Calculated properties

initially bare (100) surface of MgO after O→S exchange of 11.4 per nm², surface area of 1.41 nm² per cell | r2SCAN+rVV10 (remark: a rebuilt layer, which a real surface needn't reach; from a provisional projection; the slab may be too thin) | ICOHP_avg(S–Mg) for introduced S bound to 5 Mg (the highest of them more than 0.6 Å above that S): -1.29 eV | average ICOBI-derived bond order between added S and its bonded Mg neighbors (5 in all, at least one more than 0.6 Å above it): 0.18